Computed values

We ran LAK on r²SCAN geometries on an In atom (bonded to 5 O and 1 H; to 6 O without the defect; 1.85 Å from the defect) at interstitial H (charge -1; as H on metal; nearest metals Zn at 1.7 Å, In at 1.8 Å, Ga at 2.9 Å, Zn at 3.0 Å and In at 3.2 Å) in InGaZnO4 in the amorphous phase (remark: such values missed their lab check, which had only other elements; a learned potential made the glass; usually not the lowest form at this charge; includes a lasting rearrangement of the glass) and found that its quadrupole coupling C_Q of ¹¹⁵In is 98 MHz.